Calculated properties

We ran DFT-PBEsol on Cs2 Ge1 Se1 Te1 (P21/m) and found that its first-shell ⟨d⟩ at the Cs site is 3.619 angstrom.
When Cs2 F4 O1 S1 Te1 (Cm) is calculated with DFT-r2SCAN, the first-shell ⟨d⟩ at the Cs site is 3.314 angstrom.